tetragonal Mo1 Si2 (I4/mmm, no. 139), Feᵢ
functional: r2SCAN meta-GGA
Fe Bader charge: -1.89 e
atomic magnetic moment of iron: 1.37 μB
V_rel: 18.6 Å^3
d_min(Fe-Si): 2.07 Å
d_min(Fe-Mo): 2.59 Å

hexagonal B2 Zr1 (P6/mmm, no. 191), iron diffusion by exchange with a vacancy, substitutional on the Zr site, paired with V_Zr
functional: r2SCAN meta-GGA
net atomic charge of Fe from Bader analysis, lowest-energy state: 0.88 e
local magnetic moment on Fe in the most stable configuration: 3.17 μB
ground-state relaxation volume: -8.4 Å^3
shortest Fe–B interatomic distance in the most stable configuration: 2.49 Å
shortest Fe–Zr interatomic distance in the most stable configuration: 3.13 Å

orthorhombic Si2 Ti1 (Cmcm, no. 63), iron interstitial migration, axes a < c < b
functional: r2SCAN meta-GGA
remark: a structure wasn't relaxed in its final electronic state
net atomic charge of Fe from Bader analysis, lowest-energy state: -1.86 e
local magnetic moment on Fe in the most stable configuration: 0 μB
ground-state relaxation volume: 14.4 Å^3
shortest Fe–Si interatomic distance in the most stable configuration: 2.11 Å

Mo2C (Pbcn), interstitial Fe
functional: r2SCAN meta-GGA
Fe Bader charge: -0.13 e
atomic magnetic moment of iron: 1.88 μB
V_rel: 12.0 Å^3
d_min(Fe-C): 2.21 Å
d_min(Fe-Mo): 2.33 Å

hexagonal B2 Ti1 (P6/mmm, no. 191), Fe_Ti
functional: r2SCAN meta-GGA
Fe Bader charge: 0.92 e
atomic magnetic moment of iron: 3.01 μB
V_rel: -0.8 Å^3
d_min(Fe-B): 2.37 Å
d_min(Fe-Ti): 3.02 Å